First-principles data

## polar Pca2_1 Hf0.5Zr0.5O2(001) slab between the (110) faces of two tungsten electrodes shorted together, 8 cation planes thick, ordered alloy, bcc W strained to fit the film, abrupt single-domain model, polarization counted from cubic fluorite, with Zr in place of all the outermost cations at its top interface, at the bottom electrode
r²SCAN+rVV10 results
remark: this method missed its lab check; includes any change in the interface's bonding
change in the electron barrier on polarization switching (pointing away from the electrode minus toward it): -0.47 eV
effective screening length: -0.035 Å

## wurtzite Al0.67Sc0.33N(0001) film sandwiched between Ti-terminated TiN(111) electrodes under short-circuit conditions, 8 cation planes thick, ordered alloy with zigzag chains of the rarer cation, rock-salt TiN strained to fit the film, abrupt single-domain model, with Al in place of all the outermost cations at its top interface, at the bottom electrode
PBEsol on r²SCAN+rVV10 geometries results
remark: the same calculation in r2SCAN+rVV10 missed its lab check; the electrode is strained by up to 5.6%; includes any change in the interface's bonding
change in the electron barrier on polarization switching (pointing away from the electrode minus toward it): -1.12 eV